## In2PAs [P3m1]
revPBE results
volume: 28.9 Å³/atom

## trigonal CdHgSe₂ [P3m1, trigonal]
PET-MAD-S 1.6 (machine-learned potential) results
volume: 29.3 Å³/atom

## monoclinic W₃MoTe₈ [Pm, monoclinic], uniaxial [001] strain of +0.75%
PBE+D3(BJ) results
lattice constant a: 6.275 Å
lattice constant b: 3.482 Å
lattice constant c: 13.57 Å
density: 9.341 g/cm³
mean distance to the nearest neighbour: 2.743 Å
shortest distance from Te to its first shell of neighbours: 2.707 Å

## trigonal ZnPb₂SnO₅ [P3m1, trigonal]
LDA results
remark: doubtful: it includes the strain energy of another functional's geometry
formation energy: -1.39 eV/atom

## Mg2CdZnO4 [C2/m], +1% biaxial strain in the (100) plane
LDA results
remark: doubtful: it includes the strain energy of another functional's geometry
energy relative to the unstrained cell: 5.268 meV/atom

## trigonal Cd₂HgZnS₄ [P3m1, trigonal], (0001) in-plane biaxial strain of +1.6%
r2SCAN results
lattice constant a: 4.133 Å
lattice constant c: 13.27 Å
density: 5.235 g/cm³
mean distance to the nearest neighbour: 2.483 Å
shortest distance from Cd to its first shell of neighbours: 2.538 Å
longest distance from Cd to its first shell of neighbours: 2.545 Å

## Ga3AlN4 [P-43m], -0.5% uniaxial strain along [111]
PBE results
volume: 11.4 Å³/atom

## tetragonal Ba₄Zr₂SnPbO₁₂ [I4/mmm, tetragonal]
HSEsol results
computed smallest direct gap: 2.652 eV